compound & symmetry & system & theory & remark & result \\
\hline
amorphous 1:3:6 indium-gallium-zinc oxide & - & O atom (of a hydroxyl; neighbours Zn at 1.96 Å (which has 4 O), In at 2.03 Å (4 O); H at 0.993 Å; 0.99 Å from the defect) at interstitial H (charge +1; as a hydroxyl; nearest metals Zn at 2.5 Å, Ga at 2.7 Å, In at 2.8 Å, Zn at 3.0 Å and Zn at 3.1 Å) & r2SCAN & such values missed their lab check; a learned potential made the glass & nuclear quadrupole coupling constant C_Q of ¹⁷O 6.93 MHz; ηQ 0.71 \\
oxygen vacancy in amorphous In–Ga–Zn–O (In:Ga:Zn = 2:1:2) & - & - & HISS & a learned potential made the glass; not checked against measurements; leaves out sites that trap nothing; some of its traps are shallow in r2SCAN, and may ionise in a larger cell & standard deviation among sites of the charge-state transition level (+2/0), after any energetically downhill hop in either charge state 0.39 eV \\
Ge(111) surface with each topmost Ge atom bonded to one H atom & - & etch step (*Ge)GeF3 + HF(g) + NH3(g) → *GeH + GeF4(g) + NH3(g) (HF breaking the last Ge-Ge back bond, with NH3 as the proton's relay; once the site has reacted with 2 HF), computational cell spanning 1.25 nm² in the surface plane & r2SCAN+rVV10 & this method missed its lab check on barriers; a higher saddle may lie on the way; a lower path may exist; the saddle covers only a later part of the step & activation energy from the adsorbed state 1.43 eV; energy of the transition state with respect to the infinitely separated reactants 0.30 eV \\
orthorhombic lead zirconate & - & Zr-site Mo & HSE06 & - & dNN(Mo–O) at q = +2 1.80 Å; distance of the Mo atom from the lattice site, charge +2 0.08 Å; dNN(Mo–O) at q = +1 1.80 Å; distance of the Mo atom from the lattice site, charge +1 0.05 Å; dNN(Mo–O) at q = 0 1.95 Å; distance of the Mo atom from the lattice site, charge 0 0.07 Å \\
wurtzite gallium nitride & P63mc & Be-Zn pair (Be_Ga–Zn_Ga), charge -1, spin 1/2, about C1 symmetry, nucleus: N with 1 Be at 1.81 Å, 2 Ga at 1.95 to 1.96 Å and 1 Zn at 2.30 Å, with the most spin & HSE06 & - & p contribution to the site's PAW-sphere spin magnetisation 0.451 electrons \\
H2O2 on the bare In2O3(111) surface, bixbyite structure & - & coverage 0.56 × 10¹⁴ cm⁻², molecular state & r2SCAN+rVV10 & at best metastable, as a reacted form is lower in r2SCAN+rVV10 & d_min(O_ads-In_surf) 2.36 Å; r_min(H···O), hydrogen bond O–H···O with adsorbate as H donor 1.57 Å; largest O-H bond length change, adsorbed minus free molecule 0.064 Å; largest-magnitude change in O-O bond length on adsorption (signed) 0.006 Å \\
one adsorbed Al atom on an Ir(100) substrate & - & - & transition-state theory on PBEsol with r2SCAN+rVV10's prefactor & the same calculation in r2SCAN+rVV10 missed its lab check on barriers & Γ_hop per path in the easiest direction at 25 °C 5.8e-07 s⁻¹; Γ_hop per path in the easiest direction at 100 °C 0.0041 s⁻¹; Γ_hop per path in the easiest direction at 250 °C 100 s⁻¹; Γ_hop per path in the easiest direction at 400 °C 28000 s⁻¹ \\
pristine (-111) facet of m-ZrO2 & - & O atom (bonded to N, and to Zr of the surface) of intact adsorbed N2O, adsorbed at an areal density of 0.75/nm² & PBEsol ΔSCF on r2SCAN+rVV10 geometries & its lab check passed, but had no case like this; less sure, as electrons probably drifted into a level that the hole pulls down & binding energy Eb of the oxygen 1s level with respect to the vacuum level of the surface without adsorbates (calibrated to one measured line) 540.89 eV; O 1s relative binding energy (substrate line set to zero) 5.55 eV \\